Computed values

According to DFT-r2SCAN, a (100) slab of Mn3Sn2 (Pnma) (outermost layer 2 Mn, subsurface MnSn) has a γ_surf of 1.21 J/m².
At the r2SCAN+rVV10 level, a (001) slab of C32H24N2O8Rh2 (C2/m) (outermost layer H, subsurface C, 2 H, 2 C, 2 C, 2 H, C, H, C, C, 2 H and C2O2) shows a γ_surf of 0.09 J/m².
At the r2SCAN+rVV10 level, a (0001) slab of Tl2Pb(SeO4)2 (R-3m) (outermost layer Tl, subsurface 3 O) shows a γ_surf of 0.24 J/m².
According to DFT-r2SCAN, a (01-12) slab of BaAl2O(BO3)2 (R32) (outermost layer B, subsurface O) has a γ_surf of 1.40 J/m².
At the DFT-r2SCAN level, the (100) surface of cubic Na3PSe4 (I-43m) (ending in 2 Se over Na3P) shows a γ_surf of 0.29 J/m².
At the DFT-r2SCAN level, a (001) slab of ThCr2Si2-type BaCo2As2 (outermost layer half a layer of Ba, subsurface As) shows a γ_surf of 0.71 J/m².
At the DFT-r2SCAN level, a (011) slab of CaBiVO5 (Pbca) (outermost layer O, subsurface O, CaV, O, O and BiO2) shows a γ_surf of 0.75 J/m².
At the DFT-r2SCAN level, a (111) slab of B2 ZrRu (Pm-3m) (outermost layer half a layer of Ru, subsurface Zr) shows a γ_surf of 2.53 J/m².
At the r2SCAN+rVV10 level, a (210) slab of Cs3SbS3 (P2_13) (outermost layer Cs, subsurface 2 S) shows a γ_surf of 0.37 J/m².
At the DFT-r2SCAN level, the (110) surface of TaMnFeAl (F-43m) (ending in TaMnFeAl over TaMnFeAl) shows a γ_surf of 2.10 J/m².
According to r2SCAN+U, a (001) slab of BaMnO(BO3) (Pnma) (outermost layer O, subsurface B, 2 O, Ba and O) has a γ_surf of 0.80 J/m².
According to DFT-r2SCAN, a (10-11) slab of D8₈ Mn5Si3 (outermost layer half a layer of Mn, subsurface MnSi, MnSi, MnSi, 2 Mn and MnSi) has a γ_surf of 1.94 J/m².